DFT results

DD-RSH-CAM run on cubic ordered In₀.₂₅Al₀.₇₅As (space group No. 215), Cd_Al, an ordered alloy (remark: a further charge may be stable; this method missed its lab check) finished: most positive thermodynamically stable charge state = 0.00 e, lowest stable charge state = -1 e
r²SCAN run on amorphous In₂O₃ (a-In₂O₃), In atom (neighbours O at 2.05, 2.06, 2.19 and 2.48 Å; H at 1.82 Å; nearest metal In at 3.14 Å; 1.82 Å from the defect) at an O vacancy holding two H (charge +2; as one H on metal and a hydroxyl; the missing O was bonded to 4 In; nearest metals In at 2.0 Å, In at 2.3 Å, In at 2.4 Å, In at 2.9 Å and In at 4.0 Å) (remark: such values missed their lab check, which had only other elements; a learned potential made the glass) finished: C_Q (e²qQ/h) of ¹¹⁵In = -285 MHz, asymmetry parameter of the nuclear quadrupole interaction = 0.47